DFT results

At the RPBE//rev-vdW-DF2 level, the reaction CH3C(CH2)(CH3)N* → CH3C(CH2)CH3* + N* on Mo(321) shows an activation barrier from the adsorbed reactant of 0.87 eV. According to LAK, In1 Na2 (C222$_1$) (relaxed using the r2SCAN functional, a the shortest axis and b the longest) (remark: its Fermi surface is small, so slight doping could change this greatly) has a ballistic conductance per area (across the (111) plane) of 0.0342 ×10¹⁵ S/m². At the LDA level, antipolar orthorhombic (Pbca) HfO2 with Ca on 3.12% of the cation sites and compensating vacancies on 1.56% of the O sites (clamped to the polar phase's (001) plane at +3% biaxial strain, in its own lowest orientation, one quasi-random Hf31CaO63 cell) (remark: not checked against measurements) shows a theoretical band gap (counting any defect levels) of 4.00 eV. According to LAK on r2SCAN geometries, an O atom (bonded to 1 In, 1 Ga and 2 Zn; 3.73 Å from the defect) at an O vacancy (charge +2; the missing O was bonded to 2 In, 1 Ga and 1 Zn; nearest metals In at 1.9 Å, Zn at 2.0 Å, Ga at 2.4 Å, In at 2.6 Å and Zn at 3.2 Å) in amorphous mixed oxide of indium, gallium and zinc in the atomic proportions 1:1:4 (remark: such values missed their lab check; a learned potential made the glass) has a quadrupole coupling C_Q of ¹⁷O of 2.72 MHz. According to ωB97X-D3(BJ), the gas-phase reaction CH3CH2OH + Si(OCH3)(OSiH3)3 → CH3OH + Si(OSiH3)3(OCH2CH3) (second reactant: a molecular model of a methoxy group; surface modeled: silica) has a H-O distance (new bond in the first product) of 0.96 Å, a H-O Mayer bond order (new bond in the first product) of 0.98, a Si-O distance (new bond in the second product) of 1.63 Å, a Si-O Mayer bond order (new bond in the second product) of 1.22 and a Hirshfeld charge on the Si at the reaction site in the second product of 0.60 e. At the PBEsol + Landauer transport level, S substituting for Co at the Σ5 (310)[001] symmetric tilt grain boundary in fluorite CoSi2 (with 1.12 solute atoms per square nanometre) (remark: the same calculation in r2SCAN missed its lab check on pure metals' clean boundaries; a lower structure may exist; a lower, rearranged form isn't counted; may not be converged) shows a specific resistance added to the clean boundary's of -0.12 fΩ m², a specific resistance of 2.10 fΩ m², a mean electron reflection probability of 63.0 % and a Landauer conductance per area of 0.2994 ×10¹⁵ S/m². At the harmonic transition-state theory on optB88-vdW//rev-vdW-DF2 level, the surface reaction CH$_3$CH(CH$_2$)OH_ads → CH$_2$CH(CH$_2$)OH_ads + H_ads on single-crystal Ir(111) (remark: the same calculation in rev-vdW-DF2 missed its lab check on barriers) shows a log10 of the forward rate constant in s⁻¹ (200 °C) of 6.2, a log10 of the forward rate constant in s⁻¹ (300 °C) of 7.3, a log10 of the forward rate constant in s⁻¹ (400 °C) of 8.0 and a log10 of the backward rate constant in s⁻¹ (300 °C, per site at unit coverages) of 4.8. According to ωB97M-V//r2SCAN+rVV10, the reaction O-[C2H6ClSi]* + Hf(NMe2)4 → O-Hf(NMe2)3* + [C2H6ClSi]NMe2 (Hf(NMe2)4 = tetrakis(dimethylamido)hafnium) at a full inhibitor layer of dichlorodimethylsilane (bound by SiMe2Cl2 + H* → SiC2H6Cl* + HCl; 2.8 per nm²) on amorphous SiO$_2$ surface with an OH density of 4.1 nm⁻² (supercell area of 1.45 nm²) (remark: not checked against measurements; an unconfirmed saddle; one patch of a glass that a learned potential made; the slab has a lower form) has a transition-state energy (relative to the separated reactants) of 1.73 eV and an activation barrier (from the adsorbed state) of 2.49 eV. According to PBE0-D3(BJ)/SMD//B3LYP-D4 with 12 explicit outer waters, [Ru(H$_2$O)$_6$]³⁺(aq) + C$_4$H$_{13}$N$_3$(aq) ⇌ [Ru(C$_4$H$_{13}$N$_3$)(H$_2$O)$_3$]³⁺(aq) + 3 H$_2$O (ligand, in any protonation state: diethylenetriamine) (remark: the same calculation in ωB97M-V/SMD missed its lab check; the method's mean absolute error on like measurements is 2.2 log units) has a log10 of the binding constant at 25 °C of 32.1. At the r2SCAN + one-dimensional multiphonon theory with HSE06 coupling level, S replacing O in periclase (magnesium monoxide) (total magnetization (μB): 0 for q = +2, 1 for q = +1) (remark: the spin is unsure; one charge would lose its carrier to a band; one vibration describes it poorly; other routes probably dominate; such values missed their lab check badly, and real capture can be far faster) shows a direct multiphonon capture cross-section at 300 K (electron capture at charge +2) of 9.2e-22 cm². At the B2GP-PLYP-D3(BJ)//ωB97X-D3(BJ) level, gaseous Co(OH)2 (name: dihydroxocobalt) (remark: not checked against measurements; spin-contaminated) shows a vertical electron affinity of 0.80 eV and an adiabatic electron affinity of 1.06 eV. According to r²SCAN, an Al-site vacancy in Al3 Ni5 (Cmmm) (D$_{2h}$ site of multiplicity 2, lattice parameter a smaller than b) has a relaxation volume (128-site supercell) of -7.3 Å³. At the HSE06 (relaxed in HSE06) level, Cl_O in amorphous In-Ga-Zn-O (In:Ga:Zn = 4:2:3) (O site, d(In–O) = 2.10, 2.11, 2.18 Å in the defect-free cell) (remark: a learned potential made the glass; not checked against measurements; one site in one model; may include the glass's own relaxation; includes a lasting rearrangement of the glass) shows a transition level below conduction band (+1/-1) of -1.28 eV. At the transition-state theory on optB88-vdW//r2SCAN+rVV10 level, the reaction [C2H5O]* + Hf(NMe2)4 → NMe2* + [C2H5O]Hf(NMe2)3 (Hf(NMe2)4 = tetrakis(dimethylamido)hafnium) at a full inhibitor layer of ethanol (bound by EtOH + OH* → C2H5O* + H2O; 5.9 per nm²) on amorphous HfO$_2$ surface with an OH density of 6.7 nm⁻² (1.19 nm² slab cell, gas phase at 10 Pa) (remark: not checked against measurements; from a constrained structure, not a true saddle; one patch of a glass that a learned potential made; with estimated vibrations) shows a log10 of the net rate per site in s⁻¹, ignoring competing reactions (150 °C) of -27.6, a log10 of the net rate per site in s⁻¹, ignoring competing reactions (250 °C) of -23.8 and a log10 of the net rate per site in s⁻¹, ignoring competing reactions (350 °C) of -21.2. At the transition-state theory on r2SCAN+rVV10 (no better than guessing on published processes) level, the initial uptake of tricarbonyl(2,3-dimethylbutadiene)ruthenium after the inhibitor butanal (100 Pa; a layer with a one-molecule gap in each cell wherever it stays) on pristine Ru(0001) against a methylated amorphous SiO$_2$ model of SiOCH bearing 2.8 Si-CH$_3$ and 1.4 OH groups per nm² (precursor pressure of 10 Pa) (remark: this method missed its lab check on sticking probabilities; first steps on ideal surfaces, not a film's selectivity; one patch of a glass that a learned potential made; the limits are for a further step that takes 1 s or no time; the slab may have a lower form; this approach missed its lab check on selectivity; uptake on Ru(0001) may be too high; uptake on SiOCH may be too low) shows a lower limit of log10 of the uptake rate on Ru(0001) over that on SiOCH (250 °C) of 12.0, a lower limit of log10 of the uptake rate on Ru(0001) over that on SiOCH (350 °C) of 11.1, a upper limit of log10 of the uptake rate on Ru(0001) over that on SiOCH (250 °C) of 13.6 and a upper limit of log10 of the uptake rate on Ru(0001) over that on SiOCH (350 °C) of 13.7. According to RPBE-D3//r2SCAN+rVV10, OH adsorbed on Si(111), with one H on each top Si atom (coverage 0.87 per nm², intact) (remark: not checked against measurements; a bond of the surface opens) has an adsorption energy (negative if bound) of -2.01 eV.